DFT results

- ruthenium thermal ALD on Ru(0001), precursor Ru(CO)5, second reactant O2, third reactant H2, doses: 10 Pa for 2 s then 100 Pa for 10 s then 100 Pa for 10 s, with 5 s purges: a mean-field microkinetic model on r2SCAN+rVV10//rev-vdW-DF2 (worse than guessing on published processes) (remark: this model missed its lab check; the model has no sink for the precursor's carbon, so any that stays limits growth) lower limit of the ALD temperature window (scanned from 50 to 400 °C) 75 °C
- molybdenum thermal ALD on Mo(110), precursor MoF5, second reactant CH3CH2I, third reactant H2, doses: 10 Pa for 2 s then 100 Pa for 10 s then 100 Pa for 10 s, with 5 s purges: a mean-field microkinetic model on RPBE//rev-vdW-DF2 (worse than guessing on published processes) (remark: this model missed its lab check) lower limit of the ALD temperature window (scanned from 50 to 400 °C) 250 °C, atomic layer deposition window, upper temperature (scanned 50–400 °C) 325 °C
- Rh thermal ALD on Rh(211) with Rh(CH2CHCH2)(CO)2 as the precursor and H2O as the co-reactant, doses: 10 Pa for 2 s then 100 Pa for 10 s, with 5 s purges: a mean-field microkinetic model on rev-vdW-DF2 (worse than guessing on published processes) (remark: this model missed its lab check; every site acts as a step edge in the model; the precursor already loosens a ligand as it lands; the model has no sink for the precursor's carbon, so any that stays limits growth; rests on which adsorbates are assumed to crowd each other; the precursor may go on decomposing, so the real window may end far lower; the film may be impure) lower limit of the ALD temperature window (scanned from 50 to 400 °C) 200 °C